1. digallium tetrabromide (C2/m): r2SCAN+rVV10 bulk modulus K 16 GPa
2. LaIr₂GeSi (I4mm): r2SCAN cell parameter a 4.159 angstrom, c 10.51 angstrom, density 11.41 g/cm³, mean nearest-neighbor separation 2.575 angstrom
3. Ag2NiAl4 (R-3m): PET-OMat-S (machine-learned potential) (remark: without LO-TO splitting) ω_max(Γ) 274 cm^-1
4. VMn₄Mo₅ (P4/mmm): PBEsol cell volume per atom 13.1 Å³/atom
5. InB₂NAsP (Pm): r2SCAN directional harmonic mean hole mass ⟨1/m_h*⟩⁻¹ 0.288 m₀, median optical transition energy 5.481 eV
6. HgZn₄Te₅ (R3m): r2SCAN cell volume per atom 29.9 Å³/atom
7. Sr₂SbTaO₆ (Fm3̄m), at 6 GPa: r2SCAN density 6.667 g/cm³, mean nearest-neighbor separation 2.180 angstrom, shortest distance between tantalum and a neighbouring atom 1.962 angstrom
8. Rb₂CuPo₂ (Ibam), +1.5% biaxial strain in the (001) plane: PET-MAD-S 1.6 (machine-learned potential) energy relative to the unstrained structure 1.638 meV per atom, mean in-plane stress σ_∥ (positive = tensile) 0.445 GPa